* CNbTa [P2/m], Cl_{C} (next to 2 Nb and 4 Ta), +1% biaxial strain in the (001) plane ({10-10} of the parent hexagonal lattice), 25% Cl doping: DFT-PBEsol density of states within about 0.4 eV of the Fermi energy 0.492 states/eV per atom